Calculated properties

At the hybrid DFT (HSE06) level, PaCaCl$_6$ (space group No. 12) shows a calculated least direct gap of 3.29 eV.
At the hybrid DFT (HSE06) level, InCdBiS$_4$ (space group No. 74) shows a calculated least direct gap of 2.31 eV, a calculated band gap with spin-orbit coupling of 1.39 eV and a calculated least direct gap with spin-orbit coupling of 2.30 eV.
According to r2SCAN+U+rVV10, Ti$_3$TeCl$_7$ (space group No. 156) has a calculated least direct gap of 1.33 eV and a calculated band gap with spin-orbit coupling of 1.17 eV.
At the r2SCAN+U level, RhCrSbO$_6$ (space group No. 102) shows a calculated least direct gap of 0.23 eV and a calculated band gap with spin-orbit coupling of 0.16 eV.
According to hybrid DFT (HSE06), TcK$_3$O$_5$ (space group No. 152) has a calculated least direct gap of 3.42 eV and a calculated band gap with spin-orbit coupling of 3.38 eV.
At the hybrid DFT (HSE06) level, Ca2MgF6 (space group P42/mnm) shows a calculated least direct gap of 9.04 eV and a calculated band gap with spin-orbit coupling of 9.04 eV.
According to hybrid DFT (HSE06), Ag$_2$Sr$_5$O$_8$ (space group No. 139) has a calculated least direct gap of 2.34 eV and a calculated band gap with spin-orbit coupling of 2.30 eV.
According to hybrid DFT (HSE06), Ti$_2$CeNaO$_6$ (space group No. 31) has a calculated least direct gap of 1.93 eV.
At the hybrid DFT (HSE06) level, pyrochlore Ru$_2$In$_2$O$_7$ shows a calculated least direct gap of 1.91 eV.
According to hybrid DFT (HSE06), Y2NiCoO6 (space group P21/c) has a calculated least direct gap of 2.07 eV.
At the hybrid DFT (HSE06) level, C$_{10}$H$_4$Br$_2$N$_4$S$_4$ (space group No. 14) shows a calculated least direct gap of 1.92 eV and a calculated band gap with spin-orbit coupling of 1.92 eV.
According to DFT (r2SCAN), Ti$_2$K$_2$S$_5$ (space group No. 15) has a calculated least direct gap of 1.69 eV.
According to hybrid DFT (HSE06), IrSnSe (space group No. 14) has a calculated least direct gap of 1.37 eV, a calculated band gap with spin-orbit coupling of 0.91 eV and a calculated least direct gap with spin-orbit coupling of 1.13 eV.
According to DFT (r2SCAN), LuAsP4 (space group P21/m) has a calculated least direct gap of 0.82 eV.
At the hybrid DFT (HSE06) level, IrHBr$_4$ (space group No. 15) shows a calculated least direct gap of 3.13 eV, a calculated band gap with spin-orbit coupling of 2.95 eV and a calculated least direct gap with spin-orbit coupling of 3.03 eV.
According to hybrid DFT (HSE06), NaCa$_2$C$_3$H (space group No. 127) has a calculated least direct gap of 2.58 eV and a calculated band gap with spin-orbit coupling of 2.06 eV.
According to hybrid DFT (HSE06), IrMn$_2$S$_6$ (space group No. 2) has a calculated least direct gap of 0.71 eV and a calculated band gap with spin-orbit coupling of 0.67 eV.
At the hybrid DFT (HSE06) level, MgLiF$_3$ (space group No. 161) shows a calculated least direct gap of 10.13 eV and a calculated band gap with spin-orbit coupling of 10.12 eV.
At the hybrid DFT (HSE06) level, Sn$_2$P$_2$Se$_6$ (space group No. 14) shows a calculated least direct gap of 1.88 eV, a calculated band gap with spin-orbit coupling of 1.68 eV and a calculated least direct gap with spin-orbit coupling of 1.85 eV. Experimentally, it has a band gap of 1.73 eV (single crystal).
At the hybrid DFT (HSE06) level, Ti8O15 (space group P1) shows a calculated least direct gap of 1.26 eV.
According to GW (G₀W₀@r2SCAN), half-Heusler ZnLiAs (space group No. 216) has a calculated least direct gap of 1.71 eV, a quasiparticle weight at valence top of 0.78, a quasiparticle weight at conduction bottom of 0.79, a calculated band gap with spin-orbit coupling of 1.62 eV and a calculated least direct gap with spin-orbit coupling of 1.62 eV. In experiments on ZnLiAs (F-43m), the band gap is 1.5 eV (direct) and the band gap is 1.51 eV.
At the hybrid DFT (HSE06) level, AlCdCuTe$_3$ (space group No. 8) shows a calculated least direct gap of 1.52 eV, a calculated band gap with spin-orbit coupling of 1.36 eV and a calculated least direct gap with spin-orbit coupling of 1.36 eV.
According to hybrid DFT (HSE06), PaHg$_2$TlCl$_6$ (space group No. 225) has a calculated least direct gap of 2.35 eV, a calculated band gap with spin-orbit coupling of 2.17 eV and a calculated least direct gap with spin-orbit coupling of 2.17 eV.
At the r2SCAN+rVV10 level, C$_{14}$H$_{10}$BrN$_3$ (space group No. 9) shows a calculated least direct gap of 1.94 eV.